| Formula | Symmetry | Functional | Remark | Result |
|---|---|---|---|---|
| Fe-Au compound FeAu | R-3m | rSCAN | doubtful: it includes the strain energy of another functional's geometry | formation enthalpy 0.2 eV per atom |
| PdPt3Si4 | Cm | LDA | doubtful: it includes the strain energy of another functional's geometry | ΔE vs. Pm order 1.335 meV atom⁻¹ |